DFT results

At the r2SCAN level, Bi2GeS [I-42d] shows a density of 6.319 g/cm³, a mean distance to the nearest neighbour of 2.806 Å, a lattice constant a of 6.151 Å, a lattice constant c of 14.52 Å and a mean distance from the Bi site to its 4 nearest neighbours of 2.834 Å.
At the HSE06+BSE level, barium hexafluorostannate [Fm-3m] shows a binding energy of the lowest direct exciton of 3.324 eV, an energy of the lowest bright exciton of 5.634 eV and a refractive index at 589 nm with excitons of 1.423.
At the PBEsol level, K2YBiTe4 [P2/m] shows a bulk modulus of 29 GPa.
According to AM05, BaCdAu2Ga [I-4m2] has a density of states within about 0.2 eV of the Fermi level of 0.526 states/eV per atom.
According to HSE06, Zr2Al [I4/mcm] (uniaxial strain ∥ [100]: +3%) has a density of states within about 0.2 eV of the Fermi level of 0.853 states/eV per atom, an energy relative to the unstrained cell of 5.177 meV/atom and a uniaxial stress, positive in tension of 2.853 GPa.
According to HSE06, Cu5AgSi [P4/mmm] has a formation energy of 0.1 eV per atom.
At the r2SCAN level, zinc-blende beryllium sulfide [F-43m] (P = 1.5 GPa) shows a lattice constant a of 4.844 Å, a density of 2.400 g/cm³, a mean distance to the nearest neighbour of 2.098 Å, a shortest distance from S to its first shell of neighbours of 2.098 Å, a longest distance from S to its first shell of neighbours of 2.098 Å and a change in volume of -1.483 %. In the lab, BeS (ZnS type, F-43m) at ambient pressure shows a density of 2.36 g/cm³. In the lab, BeS (zincblende, F-43m) at ambient pressure shows a = 4.85 Å (298 K).
According to HSE06, KVCl3 [P63/mmc] (remark: not the ground state) has a largest spin moment on one atom of 2.634 μB.
At the PBEsol level, ZrTiN [Cmmm] shows a formation energy of -1.4 eV per atom.
At the PBEsol level, SrGeSeO6 [P312] shows an electron effective mass of 0.55 electron masses.
According to LDA, AgAl5 [P1] (at the lattice parameters of MgAl5) (remark: doubtful) has a density of states within about 0.2 eV of the Fermi level of 0.413 states/eV per atom.
At the TASK level, SrB2Te4 [Cccm] (remark: doubtful) shows a hole mass (harmonic mean over directions) of 0.464 m_e.